Computed values

When Sc2OSSe (space group P63mc) is calculated with SevenNet-0 (machine-learned potential), the K_0 is 90 GPa.
We ran GGA-PBE on ordered Mg0.25Zn0.75Te (space group P-43m) (remark: doubtful) and found that its ⟨ε_∞⟩ is 8.059 and its polarization-averaged long-wavelength refractive index is 2.839.
When the (001) surface plane of B20 rhenium monosilicide (9.5 Å film) is calculated with GGA-PBEsol, the electronic DOS in a window of about ±0.2 eV centered on the Fermi energy is 0.601 states/eV per atom.
We ran GGA-PBE on Na3SSbSe3 (space group R3m) and found that its m_e* is 0.63 m0.
We ran LDA on a (010) film of GaSiTi2 (about 10 Å thick (on the ordered crystal's own axes), with Cd for the outermost Ga) and found that its electronic DOS in a window of about ±0.2 eV centered on the Fermi energy is 0.983 states/eV per atom, its spin polarisation in the vicinity of the Fermi level is 0.16 % and its maximum local spin moment is 0.772 μB.
When a sheet of HfSe6TiZr (space group R3) (1 layer) is calculated with PBE+D3(BJ), the EA is 5.2 eV.
We ran GGA-PBEsol on Ca2Cl2P2Sn (space group Pm) and found that its isotropic shear modulus μ (Hill approximation) is 12.16 GPa and its VRH-averaged elastic modulus E is 32.41 GPa.
We ran LDA on a sheet of ordered Sc2Se0.5Te2.5 (remark: doubtful: it includes the strain energy of another functional's geometry) and found that its formation energy from the elements is -1.1 eV per atom.
When a Ti dopant on a Lu site (site 1 of 2) in GaLuO3 (space group P6_3cm) (1 in 6) is calculated with WC, the total magnetization of the cell is 0.925 μB and the maximum local spin moment is 0.792 μB.
We ran r2SCAN+D3(BJ) on a sheet of Ga3Te2Se (space group Cm) (1 layer) (remark: doubtful) and found that its E_vac − E_VBM is 5.4 eV.
When Ge3SiSn2 (space group Cm) is calculated with GGA-PBE, the isotropic shear modulus μ (Hill approximation) is 35.05 GPa, the VRH-averaged elastic modulus E is 86.25 GPa, the Hill-averaged Poisson ratio is 0.230, the Vickers hardness H_V from an empirical formula is 5.293 GPa, the isotropic aggregate V_P is 4.498 km s⁻¹ and the transverse acoustic velocity v_T in polycrystalline form is 2.663 km s⁻¹.
When a Ni dopant on a Mn site in AlB2-type manganese diboride (1 in 8) is calculated with GGA-PBE, the electronic DOS in a window of about ±0.4 eV centered on the Fermi energy is 0.348 states/eV per atom, the spin polarisation in the vicinity of the Fermi level is 24.77 %, the total magnetization of the cell is 2.973 μB and the maximum local spin moment is 2.368 μB.
We ran MACE-MPA-0 (machine-learned potential) on a neutral Na vacancy in α-NaFeO2-type sodium indate (under +2.4% of biaxial strain in the (0001) plane (on the ordered crystal's own axes), 28-atom cell, from the pure elements) and found that its E_form is 3.1 eV.
Experiment gives SiO2 (amorphous) an electron affinity of 0.9 eV (298 K). When the (0001) surface of alpha-quartz SiO2 (space group P3221) (5.5 Å film) is calculated with LDA, the EA is 5.1 eV.
We ran GGA-PBEsol on a neutral Cl vacancy (site 1 of 3) in Cl6Cs5Rb (space group P-3m1) (36-atom cell) and found that its mean outward relaxation of the nearest neighbours around the defect is 0.048 Å and its maximum host-atom displacement is 0.049 Å.
When Cu substituting for Zn (site 3 of 4) in MgZn2O3 (space group P3m1) (8.33% Cu) is calculated with GGA-PBE, the unit-cell parameter a is 3.290 Å, the unit cell dimension c is 15.71 Å, the mean dopant–neighbour distance over the 4 closest atoms is 2.015 Å and the ΔV/V (per-atom volumes) is -0.015 %.
We ran GGA-PBEsol on AsCuSiZr (space group P4/nmm) and found that its electronic DOS in a window of about ±0.4 eV centered on the Fermi energy is 0.195 states/eV per atom.
We ran GGA-PBE on a neutral As vacancy in In2AlP2As (space group Imm2) (30-atom cell, from the pure elements) and found that its E_form is 3.3 eV.
When a H dopant on an O site (site 3 of 3) in titanium dioxide (TiO2) (space group C222_1) (1 in 24) is calculated with WC (remark: doubtful: the moment doesn't fit the electron count, so bands are partly filled on this k-mesh), the total magnetization of the cell is 0.597 μB and the maximum local spin moment is 0.124 μB.
We ran GGA-PBEsol on the (001) surface plane of Cd2Ni3Sn2 (space group C2/m) (9.8 Å film) and found that its work function Φ is 4.4 eV.
We ran GGA-PBE on YIn2GaN4 (space group Cm) and found that its theoretical smallest direct gap is 0.564 eV.
Measurements on FeGa3 (P42/mnm) find a = 6.263, c = 6.556 Å (tP16). We ran GGA-PBE on iron trigallide (FeGa3) (space group P4_2/mnm) and found that its unit-cell parameter a is 6.266 Å, its unit cell dimension c is 6.566 Å, its theoretical density is 6.827 g/cm^3, its average distance from each atom to its closest neighbor is 2.382 Å and its smallest interatomic separation is 2.366 Å.
We ran GGA-PBEsol on a neutral O vacancy (next to 2 Zr) in Ba2O6SnZr (space group P4/mmm) (30-atom cell) and found that its mean outward relaxation of the nearest neighbours around the defect is 0.057 Å and its maximum host-atom displacement is 0.158 Å.
When a (11-20) film of NiSe (about 10 Å thick, with Te for the outermost Se) is calculated with GGA-PBEsol, the work function Φ is 4.6 eV.